Simulation summary

p(2×2)-O/Ir(111) (0.25 ML, fcc hollow), surface Ir atom (bonded to 9 Ir, and to Br of the adsorbate; 1.2 Å below the adsorbate-free surface's top heavy atom) beside intact adsorbed HBr, adsorbed at a surface density of 0.98 × 10¹⁴ per cm² by r²SCAN on r²SCAN+rVV10 geometries (remark: at best metastable, as a reacted form is lower) → Ir Bader charge (ground state) 0.00 e, Bader charge on core-ionised Ir, counting the hole's positive charge -0.16 e